Formula & Case & Functional & Remark & ⁴⁷Ti QCC [MHz] \\
\hline
tetragonal TiSrO3 & Co substitutional on Ti (Co_Ti), charge -1, spin 2, about C1 symmetry, nucleus: Ti with 6 O at 1.88 to 2.05 Å, 3.89 Å from the atom with the most spin & DD-PBE0 on HSE06 geometries & not checked against measurements; the ground state is unsure; some of the distortion may be the host's own & 4.70 \\
anatase TiO2 & N–N defect pair (N_O–N_O), charge -1, spin 1/2, about C1 symmetry, nucleus: Ti with 5 O at 1.92 to 2.00 Å and 1 N at 1.97 Å, 1.97 Å from the atom with the most spin & r²SCAN on HSE06 geometries & this charge is never the stable one; the sign means little, as η is near 1 & -13.9 \\